With DFT-r2SCAN, we obtain for the (001) surface of BaMoO4 [C2/m] (ending in O (out of BaO3) over O, from the bulk band edges) a CBM depth below vacuum of 3.6 eV. Calculations on the (100) surface of La2BiCuS5 [Pnma] (ending in S over Bi, from the bulk band edges) with DFT-r2SCAN yield a CBM depth below vacuum of 3.9 eV. Calculations on the (101) surface of BaZnS2 [Pnma] (ending in Ba over Zn, from the bulk band edges) with DFT-HSE06 yield a CBM depth below vacuum of 2.4 eV. With DFT-r2SCAN, we obtain for a monoclinic GdP5(10-1) slab [P21/m] (outermost layer 2 P, subsurface GdP2, from the bulk band edges) a CBM depth below vacuum of 5.2 eV. Calculations on the (011) surface of Sn(SCN)F [Pnma] (ending in Sn over NF, from the bulk band edges) with r²SCAN+rVV10 yield a CBM depth below vacuum of 2.5 eV. With DFT-r2SCAN, we obtain for the (210) surface of HfO2 [Pca21] (ending in HfO over HfO and O, from the bulk band edges) a CBM depth below vacuum of 2.1 eV. In experiments on HfO2 (phase not stated), the electron affinity is 2.7 eV. Calculations on a trigonal Zn2SrBaO2Se2(10-10) slab [P3m1] (outermost layer a half layer of Zn2O2, subsurface BaSe, from the bulk band edges) with DFT-HSE06 yield a CBM depth below vacuum of 2.1 eV. Calculations on an orthorhombic VMgCuO4(111) slab [Cmcm] (outermost layer a half layer of MgO2, subsurface Cu, from the bulk band edges) with DFT-r2SCAN yield a CBM depth below vacuum of 4.2 eV. With DFT-r2SCAN, we obtain for a cubic ordered Mg0.25Zn0.75S(100) slab [P-43m] (outermost layer a half layer of Zn, subsurface 2 S, from the bulk band edges) a CBM depth below vacuum of 3.2 eV. With DFT-HSE06, we obtain for a double perovskite bismuth nickel manganese oxide(010) slab [P21/c] (outermost layer O, subsurface O and Bi, from the bulk band edges) a CBM depth below vacuum of 4.2 eV. Calculations on an orthorhombic TaCsB2O6(110) slab [Pmn21] (outermost layer BO2, subsurface 2 O, from the bulk band edges) with DFT-HSE06 yield a CBM depth below vacuum of 2.1 eV. Calculations on the (11-2) surface of MgCr3O9 [Cc] (ending in O over O, half a plane of O and CrO, from the bulk band edges) with DFT-HSE06 yield a CBM depth below vacuum of 6.1 eV. With r²SCAN+rVV10, we obtain for a monoclinic FeBa12Si3S20(012) slab [Pm] (outermost layer 2 Ba, subsurface 2 S, Ba2S2, 4 S, 2 Ba, Si2S2 and SiS2, from the bulk band edges) a CBM depth below vacuum of 3.8 eV. With DFT-HSE06, we obtain for the (001) surface of NaAuS4O14 [P21/c] (ending in O over O, S, O, O and O, from the bulk band edges) a CBM depth below vacuum of 6.6 eV. With DFT-r2SCAN, we obtain for a tetragonal AlGa2Ag3Se6(103) slab [I-4] (outermost layer 3 Ag, subsurface 3 Se, 3 Ag, 3 Se and GaAl2, from the bulk band edges) a CBM depth below vacuum of 4.5 eV. With DFT-HSE06, we obtain for the (010) surface of BaZnO2 [Cmcm] (ending in O over Ba, from the bulk band edges) a CBM depth below vacuum of 1.8 eV.